compound & space group & system & theory & remark & result \\
\hline
LaMnO(AsO4) & P-1 & - & DFT-r2SCAN & - & volume per atom 15.1 Å^3/atom \\
Ga3 Ti2 Zr3 & P6$_{3}$/mcm & - & DFT-r2SCAN & - & crystallographic density D$_{x}$ 6.43 g/cm^3; decomposition energy (negative if stable) -8 meV/atom; crystal binding energy relative to isolated atoms 4.95 eV/atom; electronic density of states at the Fermi level N(E$_{F}$) 0.62 per eV per atom \\
Mg1 O32 Pb7 Ti12 & Cm & - & HSE06+D3 & - & calculated band gap 2.82 eV \\
olivine LiScGeO$_{4}$ & - & - & r2SCAN+rVV10 & - & splitting between the lowest and next conduction bands at the conduction band minimum 0.62 eV; smallest energy separation to the next band among states near the valence band maximum 0.00 eV; minimum eigenvalue of the hole effective-mass tensor 1.01 m_0; maximum eigenvalue of the hole effective-mass tensor 10.81 m_0; absolute VBM offset between spin channels 0.00 eV; splitting between the top two valence bands at the VBM 0.03 eV \\
Cu8 Mg1 O16 Sr7 & C2/m & - & r2SCAN+U & - & crystallographic density D$_{x}$ 5.67 g/cm^3; decomposition energy (negative if stable) 66 meV/atom \\
Ac2 In1 Te1 & Fm-3m & - & DFT-r2SCAN & - & formation enthalpy -0.88 eV/atom \\
Se1 Ta4 Te1 & P4mm & - & r2SCAN+D4 & - & formation enthalpy -0.39 eV/atom \\
Cu1 Ga8 Sc2 & P4/mmm & (001) facet & DFT-r2SCAN & - & electron work function 4.48 eV \\
F1 Nd1 O6 Ta2 & Imma & (110) facet, atoms: as cut & r2SCAN+rVV10 & 4f levels left out & semilocal IP 8.74 eV; E$_{vac}$ − E$_{CBM}$ (semilocal DFT) 5.05 eV \\
Al5 Cu4 Ni1 & C2/m & - & DFT-r2SCAN & - & B$_{0}$ 134 GPa \\
Al15Sn8MoO32 & P1 & - & DFT-r2SCAN & - & crystallographic density D$_{x}$ 4.06 g/cm^3; decomposition energy (negative if stable) 136 meV/atom; crystal binding energy relative to isolated atoms 5.72 eV/atom \\
Mo1 Ti1 V2 & Immm & (100) facet & r2SCAN+rVV10 & - & electron work function 3.69 eV \\